First-principles data

CH3CH2CH3* on Al-terminated D0₂₃ (tI16) ZrAl3(110) was studied in detailed balance with unit sticking on rev-vdW-DF2 (remark: this method missed its lab check on binding energies), where its log10 of the desorption rate constant in s⁻¹ at 200 °C equals 12.3, its log10 of the desorption rate constant in s⁻¹ at 300 °C equals 12.7 and its log10 of the desorption rate constant in s⁻¹ at 400 °C equals 12.9.
Pd2Al3 (P-3m1) (D513 structure, in tension along [10-10], other stresses relaxed) was studied in PBEsol (remark: the same calculation in r2SCAN missed its lab check), where its theoretical tensile strength, taken at the first true-stress peak equals 14.5 GPa.
Within RPBE + transition-state theory with a kT/h prefactor, a near-interface Si dangling bond with two O and one Si back-bonds at SiO2 on Si(111) (1.4 Å into the amorphous SiO2 from interface 1, total charge 0, reaction: Si-H → H in one of that atom's back bonds) (remark: one path at one site in one model; the same calculation in HSE06 missed its lab check) is found to have a log10(k_forward [s⁻¹]), ZPE included, at 125 °C of -17.6, a log10(k_forward [s⁻¹]), ZPE included, at 400 °C of -4.9, a zero-point-corrected log10 of the reverse reaction rate in s⁻¹ at 125 °C of 5.6 and a zero-point-corrected log10 of the reverse reaction rate in s⁻¹ at 400 °C of 8.8.
CH3CH(CH2)NCHCH adsorbed on Ni/Si-terminated NiSi(010) (axes b < a < c) was studied in RPBE//rev-vdW-DF2 (remark: the same calculation in rev-vdW-DF2 missed its lab check), where its formation energy w.r.t. CH4(g) + NH3(g) + H2(g) equals 5.21 eV.
The V_Si–F_O pair in tetragonal ZrSiO4 (I4_1/amd) (charge 0, spin 1/2, about Cs symmetry, nucleus: Si with 4 O at 1.62 to 1.64 Å, 4.33 Å from the atom with the most spin, mean of 2 alike) was studied in DD-PBE0 on HSE06 geometries (remark: the isotropic part lacks core polarization), where its A_iso(²⁹Si) equals 0.57 MHz and its ²⁹Si dipolar hyperfine coupling T (A∥ = a_iso + 2T) equals -0.13 MHz.
The reaction NH3(g) → N(surface) + 3/2 H2(g) on Ag(111) slab, initially bare, with N surface coverage of 3.5 atoms per square nanometre (surface unit cell of 0.86 nm²) was studied in RPBE//r2SCAN+rVV10 (remark: r2SCAN+rVV10 missed its lab check; a rebuilt layer, which a real surface needn't reach), where its integral reaction energy at this coverage, averaged from zero coverage equals 4.03 eV.
Within HSE06, Sn on Se's site in MgZn7Se8 (F-43m) (an ordered alloy, on the 16e site with 4 Zn neighbours at a mean 2.47 Å, with the pure elements as reservoirs) (remark: not checked against measurements) is found to have a formation energy at the VBM for charge state -2 of 8.46 eV.
O vacancy in amorphous In–Ga–Zn–O with a cation ratio In:Ga:Zn of 1:4:1 (number of atoms: 174, sample index: 5) was studied in HISS + transition-state theory with r2SCAN prefactors (remark: a learned potential made the glass; not checked against measurements), where its log₁₀ Dq (cm² s⁻¹), q = +2, at 100 °C equals -24.6, its log₁₀ Dq (cm² s⁻¹), q = +2, at 200 °C equals -19.4, its log₁₀ Dq (cm² s⁻¹), q = +2, at 300 °C equals -16.0 and its log₁₀ Dq (cm² s⁻¹), q = +2, at 400 °C equals -13.7.
a single C adatom on Au(100) was studied in transition-state theory on r2SCAN+rVV10 (remark: this method missed its lab check on barriers), where its k_hop per path along the easiest direction (T = 25 °C) equals 190 s⁻¹, its k_hop per path along the easiest direction (T = 100 °C) equals 24000 s⁻¹, its k_hop per path along the easiest direction (T = 250 °C) equals 5.7e+06 s⁻¹ and its k_hop per path along the easiest direction (T = 400 °C) equals 1.2e+08 s⁻¹.
The reaction Si-O + NH3 → Si-NH2 + H-O of one molecule with one Si-O bond in amorphous HfSiO4 (at one 1.59 Å bond picked for a low transition state, with the attacked Si bonded to 4 O, and the leaving O to 1 Si and 1 Hf at an angle of 117° to the bond) was studied in transition-state theory on r2SCAN+rVV10 (remark: not checked against measurements; a learned potential made the glass; other bonds change too; may be several orders of magnitude too high; the search is unsure in glasses with a metal; the attacked bond doesn't fully break; no tunnelling or back reaction), where its base-10 logarithm of the per-bond reaction rate in s⁻¹ under equilibrium with the gas phase (p = 1 bar, T = 25 °C) equals -14.7.
The point defect Tc_Si in α-quartz SiO2 (net magnetization 2 μB (q = +1), 1 μB (q = 0)) was studied in HISS (remark: the spin is unsure), where its mass-weighted structural difference ΔQ = (Σ mi ΔR_i²)^½ between charge states +1 and 0 equals 2.64 amu^½ Å and its max. atomic displacement, +1/0 equals 0.30 Å.
Within ωB97M-V//r2SCAN+rVV10, the ligand transfer F* + TiCl4 → Cl* + TiFCl3, which hands Cl to a top Ga atom (originally bonded to 3 F and 2 O; already with 2 Cl in place of as many F) on (010) surface of fluorinated β-Ga2O3, 11.6 F atoms/nm² (surface unit cell of 1.37 nm²) (remark: r2SCAN+rVV10 missed its lab check on barriers; a higher saddle may lie on the way; a more strongly bound state lies off this path; no saddle was found; the ligand ends on another atom; the surface is metastable, as it has a lower form) is found to have an overall activation energy with desorption included, taken as the largest climb from any state to a later one of 0.74 eV.